Simulation summary

amorphous SiC:H dielectric whose H atomic fraction is 42% (represented by Si40C44H60), reaction Si-CH3 + HBr → Si-Br + CH4 of one molecule with one Si-CH3 bond, at one 1.88 Å bond picked for a low transition state, with the attacked Si bonded to 4 C, and the leaving C to 3 H and 1 Si at angles of 106°, 108° and 120° to the bond by r²SCAN+rVV10 (remark: the glass is a bond-switching model) => zero-point energy correction to the pre-reaction complex energy (relative to the free gas and the empty glass) 0.08 eV, ΔE_ZPE at the TS (vs. free gas + empty glass) 0.02 eV, ZPE correction to the reaction energy (relative to the free gas and the empty glass, by-product removed to the gas phase) 0.07 eV
vitreous As2Se3, reaction Se-Se + H2 → Se-H + H-Se of one molecule with one Se-Se bond, at one 2.37 Å bond picked for a low product, with the attacked Se bonded to 1 Se and 1 As, and the leaving Se to 1 Se and 1 As at an angle of 97° to the bond by r²SCAN+rVV10 (remark: a learned potential made the glass) => zero-point energy correction to the pre-reaction complex energy (relative to the free gas and the empty glass) 0.10 eV, ZPE correction to ΔE_rxn (relative to the separated gas molecule and glass) 0.11 eV
vitreous GeSe2, reaction Se-Se + HBr → Se-Br + H-Se of one molecule with one Se-Se bond, at one 2.35 Å bond picked as typical, with the attacked Se bonded to 1 Se and 1 Ge, and the leaving Se to 1 Se and 1 Ge at an angle of 91° to the bond by r²SCAN+rVV10 (remark: a learned potential made the glass; includes a lasting rearrangement of the glass) => zero-point energy correction to the pre-reaction complex energy (relative to the free gas and the empty glass) 0.03 eV, ΔE_ZPE at the TS (vs. free gas + empty glass) 0.05 eV, ZPE correction to ΔE_rxn (relative to the separated gas molecule and glass) 0.05 eV
vitreous GeS2, reaction S-S + H2O → S-OH + H-S of one molecule with one S-S bond, at one 2.02 Å bond picked as typical, with the attacked S bonded to 1 S and 1 Ge, and the leaving S to 1 S and 1 Ge at an angle of 105° to the bond by r²SCAN+rVV10 (remark: a learned potential made the glass) => zero-point energy correction to the pre-reaction complex energy (relative to the free gas and the empty glass) 0.05 eV, ZPE correction to ΔE_rxn (relative to the separated gas molecule and glass) 0.01 eV
amorphous SiBCN with 8 at.% H (Si28B24N54C8H10 model), reaction Si-C + CH3OH → Si-OCH3 + H-C of one molecule with one Si-C bond, at one 1.81 Å bond picked as typical, with the attacked Si bonded to 2 N and 2 C, and the leaving C to 2 B and 2 Si at angles of 81°, 104° and 132° to the bond by r²SCAN+rVV10 (remark: the glass is a bond-switching model; this glass's gap and easiest reactions may be those of defects) => zero-point energy correction to the pre-reaction complex energy (relative to the free gas and the empty glass) 0.06 eV
vitreous Na2Si2O5, reaction Si-O + HF → Si-F + H-O of one molecule with one Si-O bond, at one 1.57 Å bond picked for a low transition state, with the attacked Si bonded to 4 O, and the leaving O to 1 Si and 3 Na at angles of 94°, 99° and 127° to the bond by r²SCAN+rVV10 (remark: a learned potential made the glass; other bonds change too) => zero-point energy correction to the pre-reaction complex energy (relative to the free gas and the empty glass) 0.06 eV
silicon-rich hydrogenated amorphous silicon nitride (SiN:H) with 13% H (modelled as Si52N56H16), reaction Si-Si + H2 → Si-H + H-Si of one molecule with one Si-Si bond, at one 2.26 Å bond picked for a low transition state, with the attacked Si bonded to 3 N and 1 Si, and the leaving Si to 3 N and 1 Si at angles of 96°, 109° and 122° to the bond by r²SCAN+rVV10 (remark: the glass is a bond-switching model) => zero-point energy correction to the pre-reaction complex energy (relative to the free gas and the empty glass) 0.04 eV, ZPE correction to ΔE_rxn (relative to the separated gas molecule and glass) 0.23 eV
vitreous Zn2SiO4, reaction Si-O + NH3 → Si-NH2 + H-O of one molecule with one Si-O bond, at one 1.61 Å bond picked as typical, with the attacked Si bonded to 4 O, and the leaving O to 1 Si and 2 Zn at angles of 108° and 143° to the bond by r²SCAN+rVV10 (remark: a learned potential made the glass; other bonds change too) => zero-point energy correction to the pre-reaction complex energy (relative to the free gas and the empty glass) 0.17 eV
vitreous La2Hf2O7, reaction La-O + H2O → La-OH + H-O of one molecule with one La-O bond, at one 2.42 Å bond picked for a low transition state, with the attacked La bonded to 6 O, and the leaving O to 1 Hf and 2 La at angles of 104° and 131° to the bond by r²SCAN+rVV10 (remark: a learned potential made the glass; other bonds change too; the energy may include a settling of the glass) => zero-point energy correction to the pre-reaction complex energy (relative to the free gas and the empty glass) 0.11 eV
a-C:H (36 at.% H, C96H54), reaction C=C + NH3 → C(NH2)-CH of one molecule with one C=C bond, at one 1.36 Å bond picked for a low transition state, with the attacked C bonded to 3 C, and the double bond's other C to 3 C at angles of 117° and 124° to the bond by r²SCAN+rVV10 (remark: the glass is a bond-switching model) => zero-point energy correction to the pre-reaction complex energy (relative to the free gas and the empty glass) 0.11 eV, ΔE_ZPE at the TS (vs. free gas + empty glass) 0.02 eV, ZPE correction to ΔE_rxn (relative to the separated gas molecule and glass) 0.19 eV
borophosphosilicate glass with three B and two P to 14 Si (modelled as Si28B6P4O75), reaction Si-O + CH3OH → Si-OCH3 + H-O of one molecule with one Si-O bond, at one 1.62 Å bond picked as typical, with the attacked Si bonded to 4 O, and the leaving O to 2 Si at an angle of 143° to the bond by r²SCAN+rVV10 (remark: the glass is a bond-switching model) => zero-point energy correction to the pre-reaction complex energy (relative to the free gas and the empty glass) 0.10 eV, ΔE_ZPE at the TS (vs. free gas + empty glass) -0.01 eV, ZPE correction to ΔE_rxn (relative to the separated gas molecule and glass) 0.08 eV
amorphous Al3O3N, reaction Al-N + H2 → Al-H + H-N of one molecule with one Al-N bond, at one 1.92 Å bond picked for a low transition state, with the attacked Al bonded to 1 O and 3 N, and the leaving N to 4 Al at angles of 101°, 106° and 133° to the bond by r²SCAN+rVV10 (remark: a learned potential made the glass) => zero-point energy correction to the pre-reaction complex energy (relative to the free gas and the empty glass) 0.17 eV